* Ti6ZnAl (P4/mmm): r2SCAN 450 nm reflectance 51 %, 550 nm reflectance 55 %, 633 nm reflectance 57 %, 650 nm reflectance 58 %
* tetragonal La3N6Ta2 (I4/mmm): r2SCAN 450 nm reflectance 27 %, 550 nm reflectance 28 %, 633 nm reflectance 23 %, 650 nm reflectance 23 %
* orthorhombic NiTiZn (Cmcm): r2SCAN 450 nm reflectance 53 %, 550 nm reflectance 54 %, 633 nm reflectance 59 %, 650 nm reflectance 59 %
* orthorhombic MgPt5Sc6 (Immm): r2SCAN 450 nm reflectance 31 %, 550 nm reflectance 42 %, 633 nm reflectance 55 %, 650 nm reflectance 57 %
* tetragonal In2Pt8Sb (P4/mmm): r2SCAN 450 nm reflectance 65 %, 550 nm reflectance 66 %, 633 nm reflectance 69 %, 650 nm reflectance 68 %
* orthorhombic Ca2Cu2Si3 (Cmcm): r2SCAN 450 nm reflectance 48 %, 550 nm reflectance 41 %, 633 nm reflectance 37 %, 650 nm reflectance 37 %
* tetragonal Mn2NNiPt (P4/mmm): r2SCAN 450 nm reflectance 51 %, 550 nm reflectance 52 %, 633 nm reflectance 52 %, 650 nm reflectance 52 %
* orthorhombic Pb2Pt3Se2 (Cmcm): r2SCAN 450 nm reflectance 47 %, 550 nm reflectance 48 %, 633 nm reflectance 48 %, 650 nm reflectance 48 %